DFT results

At the r²SCAN level, rhodium at the zinc position in zincblende ZnSe (remark: the spin is unsure) shows a local magnetic moment on the Rh atom in charge state 0, within its PAW sphere of 1.87 μ_B and a local magnetic moment on the Rh atom in charge state -1, within its PAW sphere of 1.43 μ_B.